In₃Al (P4/mmm, tetragonal)
functional: r2SCAN
average Bader volume per In atom: 25.4 Å^3
average Bader volume per Al atom: 19.4 Å^3

BaPb₂HgF₈ (Pmmm, orthorhombic)
functional: r2SCAN
average Bader volume per Ba atom: 23.6 Å^3
average Bader volume per Pb atom: 21.0 Å^3
average Bader volume per Hg atom: 18.1 Å^3
average Bader volume per F atom: 14.8 Å^3

K₃NaPu₂O₉ (P-3m1, trigonal)
functional: r2SCAN+U
average Bader volume per K atom: 18.6 Å^3
average Bader volume per Na atom: 8.0 Å^3
average Bader volume per Pu atom: 13.1 Å^3
average Bader volume per O atom: 15.4 Å^3

K₂NaHgCl₅ (Cmc2₁, orthorhombic)
functional: r2SCAN+rVV10
average Bader volume per K atom: 21.1 Å^3
average Bader volume per Na atom: 9.5 Å^3
average Bader volume per Hg atom: 20.5 Å^3
average Bader volume per Cl atom: 33.5 Å^3

Zn2Ga (Cmcm)
functional: r2SCAN
average Bader volume per Zn atom: 15.2 Å^3
average Bader volume per Ga atom: 17.0 Å^3

Tl2CuGeCl5 (Cmc21)
functional: r2SCAN+rVV10
average Bader volume per Tl atom: 28.9 Å^3
average Bader volume per Cu atom: 16.5 Å^3
average Bader volume per Ge atom: 17.7 Å^3
average Bader volume per Cl atom: 27.9 Å^3

BaSrZn₄ (Imm2, orthorhombic)
functional: r2SCAN
average Bader volume per Ba atom: 28.0 Å^3
average Bader volume per Sr atom: 20.9 Å^3
average Bader volume per Zn atom: 24.7 Å^3

Pt₅Al (C2/m, monoclinic)
functional: r2SCAN
average Bader volume per Pt atom: 17.0 Å^3
average Bader volume per Al atom: 4.8 Å^3

Hf₄GeAs (P4/mcc, tetragonal)
functional: r2SCAN
average Bader volume per Hf atom: 18.1 Å^3
average Bader volume per Ge atom: 21.1 Å^3
average Bader volume per As atom: 21.0 Å^3

RbMnP2O7 (P21/c)
functional: r2SCAN+U
average Bader volume per Rb atom: 25.5 Å^3
average Bader volume per Mn atom: 7.9 Å^3
average Bader volume per P atom: 2.9 Å^3
average Bader volume per O atom: 15.6 Å^3

CsLiTlI₃ (Cmcm, orthorhombic)
functional: r2SCAN+rVV10
average Bader volume per Cs atom: 41.9 Å^3
average Bader volume per Li atom: 4.3 Å^3
average Bader volume per Tl atom: 32.8 Å^3
average Bader volume per I atom: 57.9 Å^3

CuCo5S8 (F-43m)
functional: r2SCAN
average Bader volume per Cu atom: 13.2 Å^3
average Bader volume per Co atom: 9.7 Å^3
average Bader volume per S atom: 18.5 Å^3

Ba5SrAg3 (C2/m)
functional: r2SCAN
average Bader volume per Ba atom: 45.3 Å^3
average Bader volume per Sr atom: 33.2 Å^3
average Bader volume per Ag atom: 52.9 Å^3

K₂Bi(CO₃)(PO₄) (P2₁/m, monoclinic)
functional: r2SCAN
average Bader volume per K atom: 19.7 Å^3
average Bader volume per Bi atom: 19.9 Å^3
average Bader volume per C atom: 3.5 Å^3
average Bader volume per P atom: 2.9 Å^3
average Bader volume per O atom: 17.0 Å^3

SrLaMg (I4mm, tetragonal)
functional: r2SCAN
average Bader volume per Sr atom: 28.1 Å^3
average Bader volume per La atom: 47.2 Å^3
average Bader volume per Mg atom: 40.3 Å^3

Nb₅MoRu₂ (I4/mmm, tetragonal)
functional: r2SCAN
average Bader volume per Nb atom: 14.8 Å^3
average Bader volume per Mo atom: 17.9 Å^3
average Bader volume per Ru atom: 19.8 Å^3

Rb4AgBr3 (Cmmm)
functional: r2SCAN+rVV10
average Bader volume per Rb atom: 30.5 Å^3
average Bader volume per Ag atom: 55.1 Å^3
average Bader volume per Br atom: 49.9 Å^3

TiWN₂ (P4/mmm, tetragonal)
functional: r2SCAN
average Bader volume per Ti atom: 7.8 Å^3
average Bader volume per W atom: 11.2 Å^3
average Bader volume per N atom: 10.1 Å^3

Hf₂Cr₄Ge₃C₃ (C2/c, monoclinic)
functional: r2SCAN
average Bader volume per Hf atom: 12.4 Å^3
average Bader volume per Cr atom: 9.5 Å^3
average Bader volume per Ge atom: 18.9 Å^3
average Bader volume per C atom: 11.2 Å^3

Ni₆ZnGe (P-6m2, hexagonal)
functional: r2SCAN
average Bader volume per Ni atom: 10.9 Å^3
average Bader volume per Zn atom: 10.5 Å^3
average Bader volume per Ge atom: 12.6 Å^3

KBaVF₆ (P3m1, trigonal)
functional: r2SCAN+U
average Bader volume per K atom: 17.5 Å^3
average Bader volume per Ba atom: 22.5 Å^3
average Bader volume per V atom: 7.6 Å^3
average Bader volume per F atom: 13.5 Å^3

Sr2VN3 (C2/c)
functional: r2SCAN
average Bader volume per Sr atom: 17.7 Å^3
average Bader volume per V atom: 7.9 Å^3
average Bader volume per N atom: 17.7 Å^3

KIrTeO₆ (Imma, orthorhombic)
functional: r2SCAN
average Bader volume per K atom: 22.4 Å^3
average Bader volume per Ir atom: 11.2 Å^3
average Bader volume per Te atom: 8.6 Å^3
average Bader volume per O atom: 14.1 Å^3

La₂Ni₄AlSn₃ (P-4m2, tetragonal)
functional: r2SCAN
average Bader volume per La atom: 22.1 Å^3
average Bader volume per Ni atom: 18.0 Å^3
average Bader volume per Al atom: 12.4 Å^3
average Bader volume per Sn atom: 22.8 Å^3

Pd₂IrO₆ (Pnnm, orthorhombic)
functional: r2SCAN
average Bader volume per Pd atom: 11.2 Å^3
average Bader volume per Ir atom: 11.6 Å^3
average Bader volume per O atom: 10.3 Å^3

LiTlSrF₆ (P312, trigonal)
functional: r2SCAN
average Bader volume per Li atom: 3.0 Å^3
average Bader volume per Tl atom: 15.0 Å^3
average Bader volume per Sr atom: 17.8 Å^3
average Bader volume per F atom: 16.6 Å^3

YMgZr₂ (P4mm, tetragonal)
functional: r2SCAN
average Bader volume per Y atom: 22.9 Å^3
average Bader volume per Mg atom: 19.1 Å^3
average Bader volume per Zr atom: 29.6 Å^3

Y₄Au₂Zn (R-3m, rhombohedral)
functional: r2SCAN
average Bader volume per Y atom: 18.2 Å^3
average Bader volume per Au atom: 40.2 Å^3
average Bader volume per Zn atom: 24.5 Å^3

Rb₂U₂VSe₆ (C2/m, monoclinic)
functional: r2SCAN+rVV10
average Bader volume per Rb atom: 29.0 Å^3
average Bader volume per U atom: 20.8 Å^3
average Bader volume per V atom: 12.5 Å^3
average Bader volume per Se atom: 35.9 Å^3

C₈H₇Cl₄N₂O₂ (P2₁/m, monoclinic)
functional: r2SCAN+rVV10
average Bader volume per C atom: 8.3 Å^3
average Bader volume per H atom: 3.6 Å^3
average Bader volume per O atom: 15.2 Å^3
average Bader volume per N atom: 17.8 Å^3
average Bader volume per Cl atom: 26.6 Å^3

SrBi₂SnO₆ (R3, rhombohedral)
functional: r2SCAN
average Bader volume per Sr atom: 16.5 Å^3
average Bader volume per Bi atom: 19.9 Å^3
average Bader volume per Sn atom: 10.8 Å^3
average Bader volume per O atom: 14.9 Å^3

Ti₃PdPt₂ (Cmmm, orthorhombic)
functional: r2SCAN
average Bader volume per Ti atom: 10.1 Å^3
average Bader volume per Pd atom: 18.8 Å^3
average Bader volume per Pt atom: 21.6 Å^3